Calculated properties

1. Ti2N (dititanium nitride) in P42/mnm, dissolved Sc, chemical-potential range limited by precipitation of the pure elements or by vacancies forming spontaneously, without other compounds as competing phases: PBEsol on r2SCAN geometries (remark: the same calculation in r2SCAN missed its lab check) activation energy for Ti-vacancy-mediated diffusion at equilibrium under Ti-rich conditions, referenced to the most stable site 6.38 eV, equilibrium activation energy for diffusion by the Ti vacancy mechanism, relative to its most stable site (N-rich limit) 4.17 eV